[r²SCAN+D3(BJ)] Hf2Zr2S5Se3 in Pm, +4.5% shear strain between [100] and [010]: electron band mass = 0.47 m_0